Calculated properties

* ZnRh4Hf2Sc in R-3m, rhombohedral, (10-10)-oriented surface, d_slab = 5.2 Å: HSE06 hybrid DFT (remark: doubtful: it includes the strain energy of another functional's geometry) surface energy σ 2.0 J/m2
* Mg4NiO5 in C2/m, (100) surface, 4.3 Å film: SevenNet-l3i5+D3(BJ) (machine-learned potential) surface energy σ 3.4 J/m2